Calculated properties

LAK on r2SCAN geometries gives nitrogen-doped 4H-SiC (P6_3mc) with [N_C] = 7.6×10²⁰ cm⁻³ (1.56% of that sublattice) (periodic array of neutral dopants, site beside 4 Si (quasi-cubic), at the undoped r2SCAN lattice, site symmetry 3m, no spin-orbit coupling) (remark: not checked against measurements; another form is close in energy, and other methods may prefer it) a shift on doping of the lowest level into which the conduction band edge splits of -0.276 eV, a spectral weight of the lowest level into which the conduction band edge splits of 28 %, a shift on doping of the second-lowest level into which the conduction band edge splits of -0.015 eV and a spectral weight of the second-lowest level into which the conduction band edge splits of 66 %.

B2GP-PLYP-D3(BJ)//ωB97X-D3(BJ) gives the gas-phase dissociative electron attachment e⁻ + ZrCpBr → ZrBr + Cp⁻ (remark: not checked against measurements; a ground state's spin is unsure) a thermochemical threshold energy at 0 K of 3.38 eV.

rev-vdW-DF2 gives an ordered monolayer of the carboxylic acid C13H26O2 (R-COOH → RCOO* + H*, R = dodecyl, H* on a surface anion) on unmodified WO$_3$(001) in the monoclinic phase (1.84 molecules per nm², 1 per cell) (remark: this kind of calculation missed its lab check; protons moved, so the layer isn't quite the equation's product) a monolayer thickness (from the uncoated surface's top atom to the molecules', not counting H) of 5.9 Å.

DFT (PBEsol) gives vacancy-mediated Ru diffusion on the Mo sublattice in Mo (Im$\bar{3}$m) (path: the lowest for long-range travel) (remark: a rival form or path lies close; this method missed its lab check) a lowest principal value of the saddle's elastic dipole less the ground state's orientation average (positive if it expands the crystal) of -4.4 eV, a middle principal value of the saddle's elastic dipole less the ground state's orientation average (positive if it expands the crystal) of 1.4 eV and a highest principal value of the saddle's elastic dipole less the ground state's orientation average (positive if it expands the crystal) of 1.7 eV.

DD-PBE0 predicts that O vacancy in low-density a-InGaZnO$_4$ (density 4.75 g/cm³) (168-atom sample no. 1, Fermi level at the conduction band minimum, against ½O2) (remark: a learned potential made the glass; not checked against measurements) has a lowest formation energy plus long-range migration barrier (charge +2) of 5.82 eV.

ωB97M-V/SMD//B3LYP-D4 gives the aqueous oxidation of the Si-H bond of Si(SiH3)(CH3)(OH)-H (a cluster model of silicon with carbon) by HO2⁻ (3 further explicit waters, etchant at 1 mol/L, multistep oxidation) (remark: this method missed its lab check; no saddle was found, so a constrained structure stands in for it) an electronic energy of the first transition state relative to the separated reactants (Si-O forms) of -20.6 kJ/mol.

transition-state theory on rev-vdW-DF2//r2SCAN+rVV10 gives the reaction phenol → C6H5O* + H* (by C-H scission) on clean Ru(0001) surface (1.01 nm² cell, gas at 10 Pa) (remark: this method missed its lab check on sticking probabilities; assumes that the H is carried off; with estimated vibrations) a log10 of the net rate per site in s⁻¹, ignoring competing reactions (150 °C) of 4.3, a log10 of the net rate per site in s⁻¹, ignoring competing reactions (250 °C) of 4.4, a log10 of the net rate per site in s⁻¹, ignoring competing reactions (350 °C) of 4.3 and a log10 of the net rate per site in s⁻¹, ignoring competing reactions (450 °C) of 4.3.

ωB97X-D3(BJ) gives gaseous MoCp2Cl2 (name: dichlorobis(cyclopentadienyl)molybdenum) a shortest Mo-C distance (center to ligand) of 2.232 Å, a longest Mo-C distance (center to ligand) of 2.378 Å, a Mo-Cl distance (center to ligand) of 2.440 Å, a Cl-Mo-Cl angle of 82 degrees, a smallest Cl-Mo-Cp angle of 105 degrees and a largest Cl-Mo-Cp angle of 106 degrees.

HSE06 hybrid DFT gives PbTaS$_2$ (P6$_3$/mmc) (r2SCAN structure) a product ρλ of resistivity and mean free path (constant mean free path, along a) of 16.5 ×10⁻¹⁶ Ω m², a product ρλ of resistivity and mean free path (constant mean free path, along c) of 47.9 ×10⁻¹⁶ Ω m² and a product ρλ of resistivity and mean free path (constant mean free path, from the conductivity's mean over directions) of 21.1 ×10⁻¹⁶ Ω m².

r2SCAN+rVV10//rev-vdW-DF2 gives the reaction Ir(MeCp)(chd)* + O* → Ir(cyclo[C(CH2)CHCHCHCH])(chd)* + OH* on Ir(111) precovered with 5.0 O per nm² (1.61 nm² cell, chd: 1,3-cyclohexadiene) (remark: the same calculation in rev-vdW-DF2 missed its lab check on clean surfaces' barriers) an activation barrier from the separately adsorbed reactants of 1.23 eV.

ωB97X-D3(BJ) predicts that gaseous SeH(SiMe3)⁺ (doublet, cation of: hydrido(trimethylsilyl)selenium) has a Hirshfeld charge on the Se atom of 0.40 e, a Hirshfeld charge on the lone H on the central Se of 0.11 e, a Hirshfeld charge on the trimethylsilyl ligand of 0.49 e, a Hirshfeld spin population on the Se atom of 0.91, a Hirshfeld spin population on the lone H on the central Se of 0.02 and a Hirshfeld spin population on the trimethylsilyl ligand of 0.07.

transition-state theory on r2SCAN+rVV10 predicts that one Ne atom in Si$_{32}$C$_{16}$O$_{48}$H$_{32}$ model of organosilicate glass (SiCOH) in which one bridge in four is CH$_2$ (at one cell's bottleneck, in a ring of 8 Si, 2 C and 6 O atoms, centred 2.15 Å from the nearest atom of the undisturbed glass, closest contact Ne to H 2.24 Å) (remark: not checked against measurements; the glass is a bond-switching model; uncertain by an order of magnitude or more; a real film may be far more permeable) has a log10 of the permeability in mol/(m s Pa) (that cell's, dilute gas, 25 °C) of -19.2, a log10 of the permeability in mol/(m s Pa) (that cell's, dilute gas, 200 °C) of -17.2 and a log10 of the permeability in mol/(m s Pa) (that cell's, dilute gas, 400 °C) of -16.2.

RPBE//rev-vdW-DF2 predicts that the reaction Zr(CH3)* → Zr(CH2)* + H* on Si-terminated ZrSi2(021) (axes c < a < b) (remark: this method puts whole depositions too far uphill) has a reaction energy (each species adsorbed separately) of 0.35 eV.

a collision-limit estimate on PBE0-D3(BJ) gives the gas-phase reaction TiCl(OH)3 → TiCl(OH)2 + OH (remark: not checked against measurements) a log10 of an upper bound on the high-pressure rate constant in s⁻¹ (200 °C) of -27.9, a log10 of an upper bound on the high-pressure rate constant in s⁻¹ (300 °C) of -19.9 and a log10 of an upper bound on the high-pressure rate constant in s⁻¹ (400 °C) of -14.2.

r2SCAN meta-GGA gives Al substituting for W at the (211) twin boundary in C11b WSi2 (substituting on the most open W site, one solute atom per 0.85 nm²) (remark: not checked against measurements) a segregation energy from a substitutional site in bulk WSi2 (negative if bound) of -0.90 eV.

PBE0-D3(BJ)/SMD//B3LYP-D4 with 12 explicit outer waters gives the aqueous half-reaction [VF3(H2O)3] + e⁻ ⇌ [VF3(H2O)3]⁻ (remark: the method's mean absolute error on like measurements is 0.19 V) a standard reduction potential vs SHE of -0.70 V.

harmonic transition-state theory on rev-vdW-DF2 predicts that the reaction Ni(cyclo[C(CHCH3)CHCHCHCH])(EtCp)* → Ni(EtCp)* + cyclo[C(CHCH3)CHCHCHCH]* on Ni-terminated δ-Ni2Si(100) (axes b < a < c) (remark: this method missed its lab check on barriers; the saddle has no imaginary mode on a rigid slab; the barrier may be too low, as DFT didn't follow the whole path) has a log10 of the forward rate constant in s⁻¹ (200 °C) of 7.1, a log10 of the forward rate constant in s⁻¹ (300 °C) of 8.1, a log10 of the forward rate constant in s⁻¹ (400 °C) of 8.8 and a log10 of the backward rate constant in s⁻¹ (300 °C, per site at unit coverages) of 5.4.

r2SCAN-D4//ωB97X-D3(BJ) predicts that the gas-phase dissociative electron attachment e⁻ + TiCl2(OEt) → TiCl2 + OEt⁻ (remark: not checked against measurements) has a thermochemical threshold energy at 0 K of 3.07 eV.

ωB97X-D3(BJ) predicts that gaseous Al(NEt2)3⁻ (doublet, anion of: tris(diethylamido)aluminium) (remark: the ion is at best metastable) has a Al-N distance (center to ligand) of 1.853 Å and a N-Al-N angle of 110 degrees.

transition-state theory on r2SCAN+rVV10 gives the reaction O-H* + Hf(MeCp)2Me2 → O-Hf(MeCp)2Me* + CH4 (Hf(MeCp)2Me2 = dimethylbis(methylcyclopentadienyl)hafnium) on amorphous Ta2O5 with 4.7 OH per nm² (1.27 nm² cell, gas at 10 Pa) (remark: this method missed its lab check on sticking probabilities; one patch of a glass that a learned potential made; the saddle covers only part of the step; the slab has a lower form) a log10 of the net rate per site in s⁻¹, ignoring competing reactions (150 °C) of 4.1, a log10 of the net rate per site in s⁻¹, ignoring competing reactions (250 °C) of 4.1, a log10 of the net rate per site in s⁻¹, ignoring competing reactions (350 °C) of 4.0 and a log10 of the net rate per site in s⁻¹, ignoring competing reactions (450 °C) of 4.0.

transition-state theory on rev-vdW-DF2//r2SCAN+rVV10 gives the reaction RuO4 → RuO3* + O* at a full inhibitor layer of ethanol (bound by EtOH → C2H5O* + ½ H2; 6.7 per nm²) on pristine (100) surface of TiN (1.78 nm² cell, gas at 10 Pa) (remark: not checked against measurements; a higher saddle may lie on the way; a surface atom is drawn up, over an unknown barrier; from a constrained structure, not a true saddle; its electronic state is in doubt; the adsorbed precursor is ionized, so this holds only at about one per cell; with estimated vibrations) a log10 of the net rate per site in s⁻¹, ignoring competing reactions (150 °C) of 4.3, a log10 of the net rate per site in s⁻¹, ignoring competing reactions (250 °C) of 4.3 and a log10 of the net rate per site in s⁻¹, ignoring competing reactions (350 °C) of 4.2.

PBEsol on r2SCAN geometries gives an isolated Cu atom dissolved in a-SiOₓ of composition x = 1.5 (mean over cells' lowest sites) (remark: not checked against measurements; the glass is a bond-switching model) a transition level above valence band (+1/0) of 1.45 eV and a transition level above valence band (0/-1) of 1.64 eV.

HSE06 on r2SCAN+rVV10 geometries predicts that polar orthorhombic Hf$_{0.5}$Zr$_{0.5}$O$_2$ with Ti substituting for 6.25% of the cations ((001) film at -1% biaxial strain, one quasi-random Hf15Zr15Ti2O64 cell, uniform polarization reversal through the tetragonal structure) has a computed band gap (at the transition state) of 4.89 eV.

ωB97M-V/SMD//B3LYP-D4 gives aqueous Si-N acid hydrolysis of Si(NH$_2$)$_2$F-NH$_2$ (SiN cluster model) with H$_3$O⁺ (3 further explicit waters, etchant at 1 mol/L, associative path) (remark: this method missed its lab check; the change with temperature is unreliable; ωB97M-V's Si-N barriers are far below those from measured etch rates) a Gibbs energy barrier at 80 °C (largest rise from the reactants or any minimum reached first, even off the path) of 45.8 kJ/mol, a log10 of the Eyring rate per bond in s⁻¹ (80 °C, 1 mol/L of etchant) of 6.1, a Gibbs energy barrier at 160 °C (largest rise from the reactants or any minimum reached first, even off the path) of 49.3 kJ/mol and a log10 of the Eyring rate per bond in s⁻¹ (160 °C, 1 mol/L of etchant) of 7.0.

CCSD(T)//PBE0-D3(BJ) gives the gas-phase reaction SiH3(OCH2CF3) → SiH3 + OCH2CF3 (remark: not checked against measurements) a bond dissociation enthalpy at 298 K of 468.1 kJ/mol.

r2SCAN+rVV10 predicts that a shorted capacitor of polar (Pca21) HfO2 (001) between N-ended VN(111) electrodes (8 cation planes thick, rock-salt VN strained to fit the film, abrupt single-domain model, polarization counted from cubic fluorite, planes counted from the interface that the polarization points away from) (remark: not checked against measurements; an electrode reconstructed) has a density of states at the Fermi level in cation plane 7 of 0.0013 per eV per cation and a density of states at the Fermi level in cation plane 8 of 0.027 per eV per cation.

PBEsol + Landauer transport predicts that the Σ51 (117)[1-10] symmetric tilt grain boundary in fcc Ag (remark: the same calculation in r2SCAN missed its lab check) has a specific resistance of 0.124 fΩ m², a mean electron reflection probability of 9.69 % and a Landauer conductance per area of 0.7790 ×10¹⁵ S/m².

rev-vdW-DF2 gives the surface reaction SiClI(a) → SiI(a) + Cl(a) on the Si termination of hexagonal MoSi$_2$(10$\bar{1}$1) a Cl-Si distance in the transition state (breaking bond) of 2.37 Å, a magnitude of the transition state's imaginary frequency (rigid slab) of 31 cm-1, a net Bader charge on the adsorbate in the transition state of -0.44 e and a zero-point correction to the forward barrier of -0.01 eV.

HSE06 hybrid DFT predicts that O-site F in amorphous In-Zn mixed oxide ([In]:[Zn] = 1:1) (at an O site originally bonded to Zn at 1.92 Å, Zn at 1.96 Å, Zn at 2.04 Å, In at 2.21 Å, Fermi level at the conduction band minimum, against ½F2 and ½O2) (remark: a learned potential made the glass; not checked against measurements; one site in one model; includes a lasting rearrangement of the glass) has a formation energy (charge +1) of -1.74 eV.

rev-vdW-DF2 predicts that the CH$_3$C(CH)NH adsorbate on the Al/Ni-terminated NiAl(110) facet (remark: this method missed its lab check) has a formation energy (against CH4(g), NH3(g) and H2(g)) of 2.67 eV.

r2SCAN+rVV10//rev-vdW-DF2 predicts that dissociation of adsorbed RuHCl3 into RuCl3* and H* on Al-terminated RuAl(100) (remark: this method puts whole depositions too far uphill; a bond is so stretched that an adsorbate may be little more than its pieces) has a reaction energy (each species adsorbed separately) of 1.12 eV.

HSE06-D3(BJ)//r2SCAN+rVV10 gives the reaction Ti(acac)4* + 4 H* (on O) → Ti vacancy holding 4 H + Ti(acac)4(g) at a top Ti atom (originally bonded to 5 O) on pristine anatase TiO$_2$(101) (1.55 nm² cell) (remark: not checked against measurements; crowded by its periodic images) a desorption energy of the etch product of 3.88 eV.